Simulation summary

a C dangling bond (backed by three Si) near the interface of SiO2 on the polar faces of 4H-SiC (0.8 Å into the 4H-SiC from interface 2, the C face, (000-1), of 4H-SiC against SiO2, total charge -1, reaction: C-H + H in a bond of the channel → bare C + H2) was studied in HISS (remark: one path at one site in one model; the bonds that change differ from those named; an end point may not be fully relaxed; more than one step, with one saddle converged; the path dips below its end; the same calculation in HSE06 missed its lab check), where its activation energy for the reverse reaction, Ea,r equals 2.97 eV. Within HISS, near-interface regular oxygen atom, a-Al2O3 on a-InGaZnO4 (0.7 Å into the amorphous InGaZnO4 from interface 2, total charge +1, reaction: O-H → H on another O, sought towards the channel's middle) (remark: one path at one site in one model; the products have a lower arrangement; not checked against measurements) is found to have an activation energy for the reverse reaction, Ea,r of 0.24 eV and a ΔE_rxn of 0.08 eV. Within r2SCAN meta-GGA, near-interface regular oxygen atom, a-Al2O3 on a-In3GaZn2O8 (2.3 Å into the amorphous In3GaZn2O8 from interface 1, total charge +1, reaction: O-H → H on another O, sought towards the channel's middle) (remark: one path at one site in one model; not checked against measurements) is found to have an activation energy for the reverse reaction, Ea,r of 0.99 eV. A Si dangling bond (backed by two Si and one Ge, a model of the Pb1 centre) near the interface of SiO2 on biaxially strained Si0.75Ge0.25(001) (in-plane lattice constant of Si) (1.0 Å into the Si0.75Ge0.25 from interface 1, total charge 0, reaction: Si-H + H2O → Si-OH + H2) was studied in RPBE (remark: one path at one site in one model; the products have a lower arrangement; not checked against measurements), where its activation energy for the reverse reaction, Ea,r equals 1.32 eV and its ΔE_rxn equals 0.65 eV. The reaction O-Hf(C5H5)(NMe2)2* + H → O-Hf(C5H5)(NMe2)* + HNMe2 (ligand's removal by a hydrogen atom; following O-H* + HfCp(NMe2)3 → O-Hf(C5H5)(NMe2)2* + HNMe2; the grafted Hf is bonded to one O of the surface) on SiO2(101) surface (α-cristobalite) bearing 4.9 OH/nm² as single silanols (1.63 nm² supercell) was studied in RPBE//r2SCAN+rVV10 (remark: not checked against measurements; other bonds change too), where its Eb,rev referenced to the adsorbed products equals 0.83 eV and its effective energy barrier including the desorption step (largest climb from any state to any later state) equals 0.16 eV. Within RPBE//r2SCAN+rVV10, the etch step (*Ge)(*GeH)2GeH + HCl(g) → (*Ge)(*GeH)2GeCl + H2(g) (HCl replacing H) on Ge(110) with a monolayer of H (one on each outermost Ge atom) (cell area 1.36 nm²) (remark: r2SCAN+rVV10 missed its lab check on barriers; a state may be no true minimum) is found to have a reverse activation barrier with respect to the adsorbed final state of 1.95 eV. near-interface regular oxygen atom, a-HfO2 on a-In3GaZn2O8 (2.8 Å into the amorphous In3GaZn2O8 from interface 2, total charge +1, reaction: O-H → H on another O, sought towards the channel's middle) was studied in r2SCAN meta-GGA (remark: one path at one site in one model; an end point may not be fully relaxed; the products have a lower arrangement; not checked against measurements), where its activation energy for the reverse reaction, Ea,r equals 0.44 eV. The ligand transfer Cl* + Sn(acac)2 → acac* + SnCl(acac), which hands acac to a top Hf atom (originally bonded to 4 O and 3 Cl) on chlorinated monoclinic HfO2(-111), with 9.2 Cl per nm² (1.31 nm² cell) was studied in r2SCAN+rVV10 (remark: this method missed its lab check on barriers; a far lower form of the product probably exists; a lower path may exist; includes the strain of a crowded layer; the saddle may be that of another motion), where its reverse barrier height referenced to the adsorbed products equals 1.33 eV. Within HSE06 hybrid DFT, a Si dangling bond (backed by three Si, a centre of the Pb family) near the interface of Si4O5N2 on Si(001) (0.9 Å into the Si from interface 1, total charge +1, reaction: Si-H → bare Si + H in a nearby bond) (remark: one path at one site in one model; the products have a lower arrangement; this method missed its lab check) is found to have an activation energy for the reverse reaction, Ea,r of 0.43 eV. The reaction SiH2Cl* → SiH2* + Cl* (decomposition of an adsorbed fragment; the group's Cl moves to a surface Si atom that is three or more bonds from its site, and its Si atom bonds to a surface Si atom that is two bonds from its site) at the two atoms of one dimer (Si-SiH2Cl and Si-Cl) on otherwise clean Si(001)-(2×1) with one subsurface P atom directly below the reaction site (2.36 nm² supercell) was studied in HSE06-D3(BJ)//r2SCAN+rVV10 (remark: r2SCAN+rVV10 missed its lab check on barriers; a state with two lone dangling bonds may have a lower, spin-polarized form; its electronic state is in doubt), where its backward reaction barrier equals 1.20 eV. Within r2SCAN meta-GGA, an O vacancy near the interface of amorphous HfO2 on amorphous InGaZnO4 (0.7 Å into the amorphous HfO2 from interface 2, total charge +2, reaction: H in the O vacancy + H on a nearby anion → the vacancy + H2) (remark: one path at one site in one model; not checked against measurements) is found to have an activation energy for the reverse reaction, Ea,r of 0.32 eV. The etch step (*Si)SiF3 + HF(g) → *SiH + SiF4(g) (HF breaking the last Si-Si back bond; once the site has reacted with 2 F2) on Si(110) with a monolayer of F (one on each outermost Si atom) (cell area 1.25 nm²) was studied in r2SCAN+rVV10 (remark: this method missed its lab check on barriers; a higher saddle may lie on the way; a lower path may exist; may include the relief of strain in an etched pit), where its reverse activation barrier with respect to the adsorbed final state equals 4.20 eV. Within r2SCAN+rVV10, an O vacancy near the interface of amorphous HfO2 on amorphous In2O3 (0.5 Å into the amorphous In2O3 from interface 2, total charge 0, reaction: the O vacancy + H2 → 2 H on its cations) (remark: one path at one site in one model; not checked against measurements) is found to have an activation energy for the reverse reaction, Ea,r of 0.37 eV. The ligand transfer O* + MoF6 → O-MoF5* + F*, which hands F to a top Al atom (originally bonded to 3 O) on bare alpha-Al2O3(0001) (1.37 nm² supercell) was studied in r2SCAN+rVV10 (remark: not checked against measurements; other bonds change too), where its backward reaction barrier equals 2.07 eV. V_O near the a-Al2O3/bixbyite-In2O3(001) interface (4.7 Å into the bixbyite In2O3 from interface 1, total charge 0, reaction: the O vacancy + H2 → 2 H on its cations) was studied in r2SCAN meta-GGA (remark: one path at one site in one model; an end point may not be fully relaxed; not checked against measurements), where its activation energy for the reverse reaction, Ea,r equals 1.34 eV. Within HISS, oxygen vacancy near the a-SiO2/a-InGaZnO4 interface (model 2) (3.2 Å into the amorphous InGaZnO4 from interface 1, total charge +2, reaction: H in the O vacancy + H on a nearby anion → the vacancy + H2) (remark: one path at one site in one model; may include a change elsewhere in the stack; the products have a lower arrangement; the end differs between HSE06 and r2SCAN; not checked against measurements) is found to have an activation energy for the reverse reaction, Ea,r of 0.07 eV and a ΔE_rxn of 1.45 eV.